4H-SiC (P63mc), Er on C's site, on the 2a site with 4 Si neighbours at a mean 1.89 Å by r2SCAN with HSE06 band edges (remark: a further charge may be stable; a charge may not be stable; this method missed its lab check) → highest thermodynamically stable charge state 5 e